Calculated properties

We ran r²SCAN+SOC on the neutral Ge self-interstitial (Ge(i)) in Rh2Zn4GeSi in P-6m2 (32-atom cell, from the pure elements) and found that its defect formation energy is 2.16 eV.

We ran HSE06 hybrid DFT on a neutral In-on-Cr antisite defect (In(Cr)) in AuInCr4S8 in F-43m (28-atom cell, from the pure elements) (remark: doubtful: it includes the strain energy of another functional's geometry) and found that its defect formation energy is 1.41 eV.